When the reaction O-[C3H9Si]* + HfCl4 → O-HfCl3* + [C3H9Si]Cl at a full inhibitor layer of (dimethylamino)trimethylsilane (bound by SiMe3(NMe2) + H* → SiC3H9* + C2H7N; 0.7 per nm²) on SiOCH model surface of methylated a-SiO2 (2.8 Si-CH3/nm², 1.4 OH/nm²) (surface cell area 1.45 nm², p = 10 Pa) is calculated with transition-state theory on HSE06-D3(BJ)//r²SCAN+rVV10 (remark: not checked against measurements; one patch of a glass that a learned potential made; the slab may have a lower form; with estimated vibrations), the lg(k/s⁻¹) for the reaction starting from the adsorbed state, 250 °C is -1.0. When the reaction O-[C3H9Si]* + Hf(NMe2)4 → O-Hf(NMe2)3* + [C3H9Si]NMe2 (Hf(NMe2)4 = tetrakis(dimethylamido)hafnium) at a full inhibitor layer of methoxytrimethylsilane (bound by SiMe3(OMe) + H* → SiC3H9* + CH4O; 2.5 per nm²) on amorphous HfO2 with 6.7 OH per nm² (1.19 nm² cell, gas at 10 Pa) is calculated with transition-state theory on ωB97M-V//r²SCAN+rVV10 (remark: not checked against measurements; an unconfirmed saddle; one patch of a glass that a learned potential made; other bonds change too; with estimated vibrations), the lg(k/s⁻¹) for the reaction starting from the adsorbed state, 250 °C is -9.8. When the reaction [C5H7O2]* + Ru(EtCp)(NC4H4) → EtCp* + [C5H7O2]Ru(NC4H4) (Ru(EtCp)(NC4H4) = (ethylcyclopentadienyl)(pyrrolyl)ruthenium) at a full inhibitor layer of acetylacetone (enol) (bound by Hacac + NH2* → C5H7O2* + NH3; 3.4 per nm²) on amorphous Si3N4 film surface with NH2 and NH site densities of 4.3 and 4.3 nm⁻², respectively (surface cell area 1.16 nm², p = 10 Pa) is calculated with transition-state theory on HSE06-D3(BJ)//r²SCAN+rVV10 (remark: not checked against measurements; from a constrained structure, not a true saddle; its edge-sharing tetrahedra may be unusually reactive; one patch of a glass that a learned potential made; the slab has a lower form; with estimated vibrations), the lg(k/s⁻¹) for the reaction starting from the adsorbed state, 250 °C is -63.7. When the reaction HfCp(NMe2)3 → Hf(C5H5)(NMe2)2* + NMe2* (HfCp(NMe2)3 = (cyclopentadienyl)tris(dimethylamido)hafnium) at a full inhibitor layer of benzotriazole (bound by benzotriazole → C6H4N3* + ½ H2; 4.7 per nm²), less one molecule per cell, on clean Cu(111) (surface cell area 1.48 nm², p = 10 Pa) is calculated with transition-state theory on optB88-vdW//r²SCAN+rVV10 (remark: not checked against measurements; a surface atom is drawn up, over an unknown barrier; from a constrained structure, not a true saddle; the inhibitors move aside, over an unknown barrier; with estimated vibrations), the lg(k/s⁻¹) for the reaction starting from the adsorbed state, 250 °C is -17.7.